First-principles data

PET-OMat-S (machine-learned potential) run on tetragonal CuTaGe (space group I4/mmm) (remark: without LO-TO splitting) finished: highest optical phonon frequency at Γ = 257 cm-1
PBEsol run on tetragonal NiAgIn4 (space group P4/mmm), at 3 GPa finished: D(E) averaged from about 0.2 eV below to about 0.2 eV above EF = 0.356 states/eV per atom